single Sb adatom on the Cu(110) surface
functional: transition-state theory on r2SCAN+rVV10
remark: this method missed its lab check on barriers; the prefactor is assumed, and may be tenfold off
site-exchange rate per path with a top-layer atom, 25 °C: 950 s⁻¹
site-exchange rate per path with a top-layer atom, 100 °C: 69000 s⁻¹
site-exchange rate per path with a top-layer atom, 250 °C: 9.3e+06 s⁻¹
site-exchange rate per path with a top-layer atom, 400 °C: 1.4e+08 s⁻¹

isolated W adatom on Au(111) under 3% biaxial compressive strain
functional: transition-state theory on RPBE with r2SCAN+rVV10's prefactor
remark: not checked against measurements; the adatom is metastable, as it's lower once it enters or rearranges the surface; the prefactor is assumed, and may be tenfold off
site-exchange rate per path with a top-layer atom, 25 °C: 4.7e+09 s⁻¹
site-exchange rate per path with a top-layer atom, 100 °C: 1.6e+10 s⁻¹
site-exchange rate per path with a top-layer atom, 250 °C: 6.1e+10 s⁻¹